Calculated properties

- thermal atomic layer deposition of TiSi₂ on the Si-terminated (021) surface of C49-phase TiSi₂ (lattice parameters a < c < b) using TiI₄ followed by SiH₂I₂, doses: 10 Pa for 2 s then 100 Pa for 10 s, with 5 s purges: a mean-field microkinetic model on rev-vdW-DF2 (worse than guessing on published processes) (remark: this model missed its lab check; no growth of TiSi2; that may be false, as this functional puts deposition too far uphill) net areal density of Si atoms added per cycle at 100 °C 0.00 atoms/nm², net areal density of Ti atoms added per cycle at 100 °C 0.00 atoms/nm², net areal density of Si atoms added per cycle at 200 °C 0.00 atoms/nm², net areal density of Ti atoms added per cycle at 200 °C 0.00 atoms/nm², net areal density of Si atoms added per cycle at 300 °C 0.00 atoms/nm², net areal density of Ti atoms added per cycle at 300 °C 0.00 atoms/nm²
- thermal ALD of WSi2 on Si-terminated tetragonal WSi2(112) from WOF4, then Si2H6, doses: 10 Pa for 2 s then 100 Pa for 10 s, with 5 s purges: a mean-field microkinetic model on rev-vdW-DF2 (worse than guessing on published processes) (remark: this model missed its lab check; some by-products' volatility is assumed; saturation is unsure, as dense layers rebuild the surface; no growth of WSi2, with solid SiO2 favoured; that may be false, as this functional puts deposition too far uphill) net areal density of Si atoms added per cycle at 100 °C 0.00 atoms/nm², net areal density of W atoms added per cycle at 100 °C 0.00 atoms/nm², net areal density of Si atoms added per cycle at 300 °C 0.00 atoms/nm², net areal density of W atoms added per cycle at 300 °C 0.00 atoms/nm², net areal density of Si atoms added per cycle at 400 °C 0.00 atoms/nm², net areal density of W atoms added per cycle at 400 °C 0.00 atoms/nm²